Formula	Symmetry	System	Method	Density of states within about 0.4 eV of the Fermi level [states/eV per atom]
A15 Mo<sub>3</sub>Ir	-	Li<sub>Ir</sub>, substituted fraction x = 1/8	r2SCAN+SOC	0.957
Hf<sub>8</sub>C<sub>3</sub>N<sub>3</sub>S<sub>2</sub>	P-3m1	Va<sub>N</sub><sup>0</sup> (site 2 of 2), 48-site supercell	HISS	0.262